Simulation summary

diffusion of H toward the bulk at the Si/Ti-terminated TiSi(210) surface, axes b < c < a, the most weakly bound atom of an adsorbed layer of 10.3 H atoms/nm² (10 per cell), with the others left on the surface, from its most stable site on the surface to that up to 2.15 Å deep by rev-vdW-DF2 (remark: not checked against measurements; the saddle leads to a state with another adatom moved) → overall energy barrier without zero-point correction 0.60 eV, zero-point energy correction to the barrier 0.02 eV, frequency prefactor evaluated at 300 °C 8.3e+12 s⁻¹
baddeleyite-type HfO₂, W incorporated on the Hf sublattice next to Lu incorporated on the Hf sublattice (W_Hf–Lu_Hf), net charge +1 e by DFT (r2SCAN) (remark: such values missed their lab check) → initial-state O 1s core-level binding-energy shift relative to the perfect crystal (single atom 3.1 Å from the defect center, lower value of the 2 inequivalent sites at that distance) 0.08 eV, initial-state ΔEB(O 1s) w.r.t. perfect crystal (one atom at r = 3.1 Å from defect center, higher-valued of 2 site types at this r) 0.69 eV, ΔEB(O 1s) w.r.t. perfect bulk (initial-state approx., 1 atom, 3.3 Å from defect center) 0.88 eV, ΔEB(O 1s) w.r.t. perfect bulk (initial-state approx., 1 atom, 3.4 Å from defect center) -0.05 eV, ΔEB(O 1s) w.r.t. perfect bulk (initial-state approx., 1 atom, 3.7 Å from defect center) 0.70 eV, ΔEB(O 1s) w.r.t. perfect bulk (initial-state approx., 1 atom, 3.9 Å from defect center) -0.07 eV
clean Ir(111) surface, band of the skeletal bend at CH bonded to two C, Ir and Pt (the higher in wavenumber of 2 such; one mode per cell) at the reacting site after the step Pt(MeCp)Me3 → C9H15Pt* + H* (Pt(MeCp)Me3 dissociates at a C-H bond of the ring's methyl), supercell cross-section 1.0 nm² by rev-vdW-DF2 (remark: such values missed their lab check in r2SCAN+rVV10; the product may have lower forms) → wave number (harmonic) 877 1/cm
otherwise hydrogen-terminated Ge(110) surface, band of the Ge-H stretch of GeH bonded to three Ge (one mode per cell) beside the reacting site before the step GeH4(g) → GeH3* + H* (at two bonded surface atoms (bare Ge and bare Ge)), supercell cross-section 1.4 nm² by DFT (PBEsol) → wave number (harmonic) 1958 1/cm
one Pt adatom on the Cu(100) surface biaxially compressed by 3% by RPBE (remark: the same calculation in r2SCAN+rVV10 missed its lab check on metal adatoms) → Eb of the adatom relative to the free atom (negative = bound) -4.367 eV
amorphous In2O3, O atom (bonded to 3 In; 3.65 Å from the defect) at an O vacancy (charge +2; the missing O was bonded to 3 In; nearest metals In at 2.0 Å, In at 2.1 Å, In at 2.2 Å, In at 3.4 Å and In at 3.6 Å) by DFT (r2SCAN) (remark: not checked against measurements; a learned potential made the glass; without the cell's charged background, about 0.2 eV higher per unit of positive charge; with the core hole its sign may differ) → initial-state ΔBE(O 1s) vs. the O mean in the defect-free film -0.26 eV, initial-state O 1s core-level binding energy shift relative to the same atom in the defect-free structure -0.04 eV
(Sr, Nb)-codoped t-HfO₂ (P42/nmc) with dopants on 3.12% and 6.25% of cation sites, respectively, zero stress, one Hf₂₉Nb₂SrO₆₄ special quasirandom structure (SQS) by hybrid DFT (HSE06) (remark: not checked against measurements; the tetragonal cell is distorted, and is tetragonal only on average) → shortest lattice parameter of the pseudocubic cell 5.089 Å, pseudocubic lattice parameter bpc, with apc ≤ bpc ≤ cpc 5.096 Å, largest pseudocubic lattice parameter 5.167 Å
a 5-atom Fe cluster on a free monolayer of MoS2, with one top S in 16 missing, lowest form found, unreacted with the surface by rev-vdW-DF2 (remark: the same calculation in r2SCAN+rVV10 missed its lab check; each separated part has a vacancy of its own) → Eb = [n E_adatom/slab − E_cluster/slab − (n − 1) E_slab]/n -0.16 eV
O-deficient site (V_O) with added H close to the a-HfO₂/a-InGaZnO₄ interface, a-InGaZnO₄ side of interface 1, d = 0.8 Å by hybrid DFT (HSE06) (remark: one site in one model; a nearby site is lower; a lower state of another sort isn't counted; includes a wider rearrangement of the stack; a lower structure may be missing; the passivant doesn't stay bonded at the defect; not checked against measurements) → E_bind of H (isolated-atom reference, positive = stable against loss of the atom), same charge +2 with and without the atom 0.67 eV, binding energy with respect to atomic H (positive = exothermic binding) at EF = EV of amorphous InGaZnO₄ 5.92 eV, energy released on binding a free H atom, with the Fermi level at mid-gap of amorphous InGaZnO₄ 4.61 eV, Eb(H) at EF = EC of a-InGaZnO₄ (vs. free H atom, Eb > 0 means bound) 3.30 eV
wurtzite AlN (space group P6₃mc, No. 186), Si incorporated on the Al sublattice next to Ge incorporated on the Al sublattice (Si_Al–Ge_Al), spin-1/2 center with charge -1, near-Cs symmetry by hybrid DFT (HSE06) (remark: this charge is never the stable one) → summed spin population Σρ(Al) 0.22 electrons, summed spin population Σρ(Ge) 0.44 electrons, summed spin population Σρ(N) 0.33 electrons, summed spin population Σρ(Si) 0.01 electrons
α-GaN, Sc incorporated on the Ga sublattice next to O incorporated on the N sublattice (Sc_Ga–O_N), charge +1, atom: N with 3 Ga at 1.94 to 1.95 Å and 1 Sc at 2.06 Å, 2.1 Å from the defect by PBEsol ΔSCF on r2SCAN geometries (remark: such values missed their lab check) → N 1s core-electron binding energy shift (ΔCEBE) relative to the pristine lattice 0.06 eV
layered hexagonal phase of Al₀.₆₇Sc₀.₃₃N with an yttrium cation fraction of 16.7%, constrained to stay flat, in-plane lattice fixed to that of wurtzite (0001) at -2% biaxial strain, one Al₂₄Sc₁₆Y₈N₄₈ special quasirandom structure by r2SCAN+rVV10 (remark: not checked against measurements) → energy difference from the wurtzite film, E − E_film(wurtzite) 276.3 meV per formula unit